Calculated properties

formula	space group	functional	result
ScPtP	P63/mmc	r2SCAN meta-GGA	density 8.81 g/cm³; energy above competing phases 34 meV/atom; cohesive energy 5.69 eV/atom; states at Fermi level 0.43 per eV per atom
Al<sub>5</sub>RhY<sub>3</sub>	No. 160	r2SCAN meta-GGA	density 4.77 g/cm³; energy above competing phases 2 meV/atom; cohesive energy 4.69 eV/atom; states at Fermi level 0.51 per eV per atom
CaF<sub>6</sub>FeLi	No. 84	r2SCAN meta-GGA	density 3.04 g/cm³; energy above competing phases 25 meV/atom; cohesive energy 4.78 eV/atom
Sr2InTaO6	R-3	r2SCAN meta-GGA	density 7.00 g/cm³; energy above competing phases 6 meV/atom; cohesive energy 6.07 eV/atom
cubic perovskite CrF<sub>3</sub>K	-	r2SCAN meta-GGA	density 3.48 g/cm³; energy above competing phases 85 meV/atom; cohesive energy 4.25 eV/atom; states at Fermi level 0.19 per eV per atom
AgB<sub>2</sub>Rh<sub>5</sub>Sc<sub>2</sub>	No. 65	r2SCAN meta-GGA	density 8.65 g/cm³; energy above competing phases 71 meV/atom; cohesive energy 5.73 eV/atom; states at Fermi level 0.06 per eV per atom
Bi<sub>2</sub>FO<sub>5</sub>Ta	No. 7	r2SCAN meta-GGA	density 9.46 g/cm³; energy above competing phases 0 meV/atom; cohesive energy 5.33 eV/atom
Cl<sub>5</sub>CuLi<sub>4</sub>	No. 129	r2SCAN meta-GGA	density 2.54 g/cm³; cohesive energy 3.41 eV/atom
Al<sub>2</sub>HfTi<sub>3</sub>	No. 187	r2SCAN meta-GGA	density 6.02 g/cm³; energy above competing phases 32 meV/atom; cohesive energy 4.94 eV/atom; states at Fermi level 0.95 per eV per atom
LaCoAsH	P4/nmm	r2SCAN meta-GGA	density 7.05 g/cm³
FeCoGaGe	F-43m	r2SCAN meta-GGA	density 8.95 g/cm³; energy above competing phases 213 meV/atom; cohesive energy 3.98 eV/atom; states at Fermi level 0.29 per eV per atom
EuS<sub>5</sub>Zr<sub>4</sub>	No. 166	r2SCAN meta-GGA	density 5.86 g/cm³; energy above competing phases 234 meV/atom; cohesive energy 5.72 eV/atom; states at Fermi level 0.48 per eV per atom
K<sub>2</sub>Se<sub>9</sub>Ta<sub>3</sub>	No. 38	r2SCAN meta-GGA	density 5.34 g/cm³; energy above competing phases 15 meV/atom; cohesive energy 4.40 eV/atom; states at Fermi level 0.19 per eV per atom
Ba4NI2Cl3	C2	r2SCAN meta-GGA	density 4.03 g/cm³; energy above competing phases 43 meV/atom; cohesive energy 4.08 eV/atom
AuCsMgS<sub>2</sub>	No. 67	r2SCAN meta-GGA	density 5.07 g/cm³; energy above competing phases -4 meV/atom; cohesive energy 3.57 eV/atom
CeOs2Si2	I4/mmm	DFT (PBE)	density 11.12 g/cm³; cohesive energy 6.76 eV/atom; states at Fermi level 1.06 per eV per atom